A-lanthanum oxide, interstitial O, N↑ − N↓ equivalent to 1 μB at q = +1 and 0 μB at q = 0 / HISS + one-dimensional multiphonon theory with HSE06 coupling (remark: one charge is never the lowest (negative U); the carrier changes its orbital on the way; the host also self-traps holes; from an extrapolated curve; other routes probably dominate; such values missed their lab check badly, and real capture can be far faster) / direct nonradiative multiphonon hole capture cross section at T = 300 K, initial charge state 0: 2.5e-18 cm²
parallel bilayer MoS<sub>2</sub> on the sliding pathway with initial state AbA BcB and final state AbA CaC, 1 GPa out-of-plane compression, bottom-to-top site notation, anions capitalized / optB86b-vdW (remark: not checked against measurements) / ideal interlayer shear strength: 688 MPa
ferroelectric Pca2_1 Hf<sub>0.5</sub>Zr<sub>0.5</sub>O<sub>2</sub>(001) film sandwiched between Mo(110) electrodes under short-circuit conditions, 8 cation planes thick, ordered alloy, bcc Mo strained to fit the film, abrupt single-domain model, polarization counted from cubic fluorite, with Zn in place of all the outermost cations and 1 O removed for each outermost cation at its top interface, polarized toward the top interface / r2SCAN+rVV10 (remark: not checked against measurements; the film became distorted at an interface) / fraction of the bulk out-of-plane polarization retained at the center of the film: 102 %
near-interface V_N in a pseudomorphic Al<sub>0.25</sub>Ga<sub>0.75</sub>N/GaN(0001) heterostructure, 1.0 Å into the Al0.25Ga0.75N from interface 1, the Ga face, (0001), of GaN against Al0.25Ga0.75N / TASK (remark: one site in one model; the same calculation in HSE06 missed its lab check) / +3/+1 CTL relative to the GaN VBM: 0.00 eV / +1/0 CTL relative to the GaN VBM: 2.73 eV / 0/-1 CTL relative to the GaN VBM: 2.77 eV
In<sub>2</sub>O<sub>3</sub>(111) (bixbyite, hydroxylated, bridging OH: 3.4 nm⁻²), C atom (in C2H5O; bonded to 3 H and C) of the adsorbed product of the step OH* + EtOH → OEt* + H2O, coverage = 0.56/nm2 / HSE06 ΔSCF on r2SCAN+rVV10 geometries (remark: not checked against measurements; the product may have lower forms) / core-level C 1s binding-energy shift relative to C bonded to 3 H and C in gaseous EtOH: -1.51 eV
metal-ferroelectric-metal stack of (001)-oriented P4mm PbTiO<sub>3</sub> and Pt(001) electrodes at zero bias, PbO-terminated, 17 cation planes thick, fcc Pt electrodes lattice-matched to the film, sharp monodomain model, top interface's terminal cations fully replaced by Ba, P up toward the top interface, cation planes numbered from the bottom (P-tail) interface / r2SCAN+rVV10 (remark: not checked against measurements) / mean cation Bader charge q<sub>Bader</sub> in cation plane 7: 1.43 e / mean cation Bader charge q<sub>Bader</sub> in cation plane 8: 2.30 e / mean cation Bader charge q<sub>Bader</sub> in cation plane 9: 1.43 e / mean cation Bader charge q<sub>Bader</sub> in cation plane 10: 2.30 e / mean cation Bader charge q<sub>Bader</sub> in cation plane 11: 1.43 e / mean cation Bader charge q<sub>Bader</sub> in cation plane 12: 2.30 e
(001)Si/HfSiO<sub>4</sub> structure, O atom (bonded to 2 Si at 1.60 to 1.68 Å with an angle of 137°; 1.6 Å from the defect's centre; 0.2 Å into the Si from the interface) at a Si dangling bond (backed by two Si and one O) (charge +1; 1.1 Å into the Si from the interface) in a stack / r2SCAN ΔSCF on HSE06 geometries (remark: atoms' shifts narrowly missed their lab check; one small model of the interface; includes this model's interface dipole) / O 1s XPS peak shift toward higher binding energy from the average position inside the amorphous HfSiO<sub>4</sub> before the defect is introduced: 0.32 eV
N<sub>3</sub>Nb<sub>4</sub> in I4/mmm, no. 139, interstitial Au diffusion / r²SCAN / Bader charge of Au in the lowest-energy configuration: -1.10 e / magnetic moment of the gold atom in the minimum-energy configuration: 0 Bohr magnetons / defect relaxation volume in the ground state: 18.3 Å³ / shortest Au-Nb distance in the lowest-energy state: 2.45 angstrom / shortest Au-N distance in the lowest-energy state: 3.09 angstrom
gas-phase protolysis Pt(CH3)2(cod) + HBr → Pt(CH3)(cod)Br + CH4, cod: 1,5-cyclooctadiene / transition-state theory with Eckart tunneling on ωB97M-V//ωB97X-D3(BJ) (remark: this method missed its lab check on rates) / log10 of the per-collision reaction probability at 100 °C in the high-pressure limit: -8.6 / log10 of the per-collision reaction probability at 200 °C in the high-pressure limit: -7.8 / log10 of the per-collision reaction probability at 300 °C in the high-pressure limit: -7.2 / log10 of the per-collision reaction probability at 400 °C in the high-pressure limit: -6.8
amorphous In-Ga-Zn-O (In:Ga:Zn = 4:2:3), mean spectrum of 48 random O atoms, defects: none, broadening: 1 eV, energy calibration: ZnO peak (expt.) / r2SCAN with half a core hole (remark: not checked against measurements; a learned potential made the glass) / O K-edge absorption intensity at the top of peak 1 of 2 (as a cross section): 0.90 Mb / X-ray absorption cross-section σ at the 2nd of 2 O K-edge peaks: 0.88 Mb
tetragonal strontium titanate in I4/mcm, no. 140, Ni dopant on a Ti site, N↑ − N↓ equivalent to 1 μB at q = -1 and 2 μB at q = -2 / r2SCAN + one-dimensional multiphonon theory with HSE06 coupling (remark: one charge is never the lowest (negative U); depends on the cell's size; may include a distortion of the host itself; other routes probably dominate; such values missed their lab check badly, and real capture can be far faster) / direct nonradiative multiphonon hole capture cross section at T = 300 K, initial charge state -2: 3.1e-15 cm²
amorphous In-Ga-Zn-O (In:Ga:Zn = 4:1:1), O atom (neighbours Zn at 2.05 Å (which has 4 O), In at 2.15 Å (5 O), In at 2.16 Å (6 O), In at 2.41 Å (6 O); 2.56 Å from the defect) at an O vacancy (charge +2; the missing O was bonded to 3 In and 2 Zn; nearest metals In at 2.3 Å, Zn at 2.5 Å, In at 2.5 Å, Zn at 2.5 Å and In at 2.6 Å) / r2SCAN with half a core hole (remark: such values missed their lab check; a learned potential made the glass; includes a lasting rearrangement of the glass) / O K-edge absorption onset shift relative to the same atom without the defect: -0.75 eV / O K-edge XAS centroid shift vs. the same atom in the defect-free structure: -0.08 eV
cobalt in P6<sub>3</sub>/mmc, no. 194, interstitial He diffusion, spin-polarized, FM order / PBEsol on rescaled RPBE geometries (remark: not checked against measurements) / classical migration barrier in the [001] direction (no zero-point correction): 0.06 eV / migration barrier for diffusion along [001] (with zero-point energy from RPBE): 0.01 eV
beta-silicon nitride, Sr dopant on a Si site, q = -2, Sr relaxed off-site to a vacancy–interstitial-like geometry, no electron–phonon scattering, isotropic average / PBEsol (partly with r2SCAN force constants) + T-matrix and Boltzmann transport (remark: the same calculation in r2SCAN missed its lab check on dopants that give free carriers; the defect's scattering is probably a little low; this method makes the pure crystal's conductivity far too high; a defect's relative effect may be much too large) / n<sub>defect</sub> for a 10% reduction in κ<sub>L</sub> at 300 K: 2.6e+18 per cm³ / n<sub>defect</sub> for a 50% reduction in κ<sub>L</sub> at 300 K: 3.7e+19 per cm³
indium phosphide, Cu dopant on an In site, N↑ − N↓ equivalent to 2 μB at q = 0 and 1 μB at q = -1 / HSE (remark: such values missed their lab check) / accepting-mode phonon energy ħΩ for charge state 0, along the 0/-1 configuration coordinate: 12 meV / E(q = -1, R<sub>eq</sub> of q = 0) − E(q = -1, R<sub>eq</sub> of q = -1): 0.10 eV / S<sub>HR</sub> in charge state -1, from the geometry of charge state 0: 6.7 / accepting-mode phonon energy ħΩ for charge state -1, along the 0/-1 configuration coordinate: 13 meV / full width at half maximum of the emission band at 0 K for electron capture at charge 0: 0.11 eV
reaction Rh(C2H4)2(acac)* → Rh(CH3C(O)CHC(CH2)O)(C2H4)2* + H* on Rh(211) precovered with 11.2 H per nm², 1.78 nm² cell, acac: acetylacetonate / harmonic transition-state theory on rev-vdW-DF2 (remark: this method missed its lab check on clean surfaces' barriers; may be too fast, as any rise to the separated fragments isn't counted) / lg(k<sub>fwd</sub>/s⁻¹) at 200 °C: 9.6 / lg(k<sub>fwd</sub>/s⁻¹) at 300 °C: 10.1 / lg(k<sub>fwd</sub>/s⁻¹) at 400 °C: 10.5
Al(CH<sub>3</sub>)<sub>2</sub>Cl(ads) → Al(CH<sub>3</sub>)<sub>2</sub>(ads) + Cl(ads) on Al<sub>3</sub>Ti(110) (Al termination, Br precoverage 8.6 nm⁻²), 1.4 nm² of surface per periodic cell / r2SCAN+rVV10//rev-vdW-DF2 (remark: the same calculation in rev-vdW-DF2 missed its lab check on clean surfaces' barriers; the layer has a lower arrangement that the search missed; the surface itself rearranges; counts from the reactant's rearranged layer; the top may be too high, as its layer is in a higher form than the reactant's; may include a further rebuilding of the surface; it binds differently on the clean surface; the clean surface's value is doubtful) / ΔE<sub>a</sub>,app (covered − clean), with gas-phase reference states: 2.38 eV
reaction between surface-bound Ta(CH<sub>3</sub>O)<sub>3</sub>(NH) and one hydrogen adatom to give Ta(CH<sub>3</sub>O)<sub>2</sub>(NH) and CH<sub>3</sub>OH, both adsorbed, on the N-terminated (10-11) face of epsilon-phase TaN / optB88-vdW//rev-vdW-DF2 (remark: the same calculation in rev-vdW-DF2 missed its lab check; a lower path, on which other bonds change too, may exist; only an estimate, as no saddle converged) / ΔE‡ from the separately adsorbed reactants: 2.25 eV
low quartz (silica), defect pair of a C dopant on an O site and an interstitial Li atom, charge 0, spin 1/2, about C1 symmetry, nucleus: Si with 3 O at 1.60 to 1.66 Å and 1 C at 1.86 Å, part of the defect, 1.86 Å from the atom with the most spin / HSE (remark: the isotropic part lacks core polarization) / eigenvalue of A(²⁹Si) closest to zero: 40.0 MHz / ²⁹Si principal hyperfine coupling constant (intermediate in magnitude): 42.8 MHz / largest-magnitude principal value of the ²⁹Si hyperfine tensor: 44.6 MHz
4H-silicon carbide, defect pair of a N dopant on a C site and a Ti dopant on a Si site, 4H polytype, charge 0, spin 1/2, on the hexagonal site of C and the quasi-cubic site of Si, about Cs symmetry, nucleus: C with 3 Si at 1.83 to 1.85 Å and 1 Ti at 2.02 Å, 2.02 Å from the atom with the most spin, mean of 2 alike / HSE / ¹³C Fermi contact term a: -10.1 MHz / dipolar ¹³C hyperfine coupling constant T (A∥ = a<sub>iso</sub> + 2T): 0.60 MHz / atomic spin population (Voronoi partitioning): -0.002 electrons / s-orbital spin population in the atom's PAW sphere: -0.002 electrons / PAW-sphere p spin population of the atom: -0.011 electrons
product complex of the gas-phase ligand exchange Ru(acac)2(CO)2 + BH3 → RuH(acac)(CO)2 + BH2OC(CH3)(CHC(CH3)(O)), singlet; acac: acetylacetonate / ωB97X-V / Ru–O distance (bond broken in the reaction): 3.53 angstrom / Mayer bond order of the Ru–O bond broken in the reaction: 0.00 / B–H distance (bond broken in the reaction): 4.65 angstrom / Mayer bond order of the B–H bond broken in the reaction: 0.02 / ruthenium–hydrogen distance for the bond that the reaction forms: 1.57 angstrom / Mayer bond order of the Ru–H bond formed in the reaction: 0.92
cubic yttrium oxide, Fe dopant on an Y site, Wyckoff 8a site with 6 O neighbours, mean distance 2.28 Å, chemical potentials set to the elemental phases / HSE (remark: a hybrid suits this metal reservoir poorly; not checked against measurements) / formation energy (charge -2, Fermi level at VBM): 14.75 eV
anatase titanium dioxide, Cr dopant on a Ti site, N↑ − N↓ equivalent to 1 μB at q = +3 and 2 μB at q = +2 / r²SCAN (remark: the same atoms are lower as another defect; the spin is unsure; a lower electronic state was found; the host also self-traps holes; such energies were too low in their lab check) / vertical valence-band-to-defect transition energy, initial charge +3: 1.43 eV
amorphous W<sub>64</sub>B<sub>20</sub>N<sub>16</sub> with one W atom replaced by Zr, mean value over the sites sampled / RPBE on r2SCAN geometries (remark: not checked against measurements; a learned potential made the glass; other atoms move most in some hops; some hops end in hardly any well; sites were chosen for an easy hop of the host's atom) / barrier to jump into a neighbouring W vacancy: 0.47 eV